DFT results

compound & symmetry & case & functional & remark & result \\
\hline
Mo6PtAg & Pm-3 & - & rSCAN & - & density of states within about 0.4 eV of the Fermi energy 0.901 states/eV per atom \\
Zr2S3 & R-3 & (11-20) surface, 12.3 Å film & PBEsol & - & E_surf 0.87 J m-2 \\
Y2PdAg & P4/mmm & (110) face, 14.9 Å slab & HISS & doubtful: it includes the strain energy of another functional's geometry & E_surf 1.02 J m-2 \\
CoB2O4 & C2/c & - & optB88-vdW & not the ground state & largest single-site spin moment (m_max) 2.585 Bohr magnetons \\
CaIrO3 & P6322 & gallium incorporated on the iridium sublattice, substitution level 1/6 & PBEsol & - & energy of substitution -2.36 eV \\
ZrNbMoIr & F-43m & neutral antisite niobium on the zirconium sublattice, 32-atom simulation cell & r2SCAN & - & density of states within about 0.4 eV of the Fermi energy 0.506 states/eV per atom \\
NbNiB2 & Pnma & (001) face, 8.1 Å slab & r²SCAN+rVV10 & - & E_vac − E_F 4.84 eV \\
RuCo2PtAl4 & C2/m & - & vdW-DF & - & density of states within about 0.4 eV of the Fermi energy 0.354 states/eV per atom \\
NbSn2S4Se2 & C2/m & freestanding sheet, thickness of 3 layers & TM & - & E_vac − E_F 5.54 eV \\
Ti2MnTe6 & P-3m1 & neutral antisite manganese on the titanium sublattice, 36-atom simulation cell & PBEsol+DMFT & - & largest long-lived d-shell local moment in the paramagnetic state 3.469 Bohr magnetons; maximum equal-time d-shell moment 3.638 Bohr magnetons \\
H4MnPO5F & P-1 & neutral oxygen vacancy (site 2 of 5), 24-atom simulation cell, with respect to the elemental phases & HSE06 & doubtful: it includes the strain energy of another functional's geometry & E_f 4.50 eV \\
PtNi5 & P4/mmm & (101) face, 12.5 Å slab & mBEEF & doubtful: it includes the strain energy of another functional's geometry & E_surf 1.58 J m-2 \\